monoclinic KRhSe2 [No. 12] by DFT-PBEsol → volume 22.6 Å³/atom
monoclinic Y3ScTe8 [No. 5] by DFT-PBEsol → volume 28.4 Å³/atom
monoclinic OsRuFe2P4 [No. 6] by DFT-r2SCAN → volume 12.4 Å³/atom
Rh4Co6NiRu [P-1] by HSE12s (remark: doubtful: the cell isn't fully relaxed) → volume 13.7 Å³/atom